With PBEsol, we obtain for Ge3NiPd3Si (#6) (remark: doubtful: the k-mesh, or the interpolation on it, may be too coarse) a unit-cell edge length a of 5.648 Å and a lattice parameter b of 3.460 Å.
With PET-MAD-S 1.6 (machine-learned potential), we obtain for the (11-20) surface of Au2Ag (P-3m1) (5.8 Å film) an E_surf of 1.06 J/m².
Calculations on In4GaP3As2 (R3m) with PBEsol yield a minimum optical phonon frequency ω_min at the Γ point (imaginary modes negative) of 34.04 cm⁻¹.
With WC, we obtain for a neutral O vacancy in BiAsO4 (I41/a) (24-atom cell, from the pure elements) (remark: doubtful: it includes the strain energy of another functional's geometry) a defect formation enthalpy ΔHf of 1.69 eV.
Calculations on a neutral H_i center in W (tungsten) (32-atom cell, from the pure elements) with PET-OMAD-S (machine-learned potential) yield a defect formation enthalpy ΔHf of 0.80 eV.
Calculations on the (10-10) surface of 4H-ZnS (P63mc) (16.7 Å film) with HSEsol yield a calculated E_gap of 2.86 eV. Experiment gives bulk ZnS (4H, P63mc) a band gap of 3.85 eV.
With PBE0@PBE, we obtain for Al2AsBiO6 (#6) a calculated E_gap of 5.26 eV.
With PBEsol, we obtain for MoRu (1 1 0) (#221) (6.6 Å film) (remark: doubtful) a net magnetization of 0.08 μB/atom.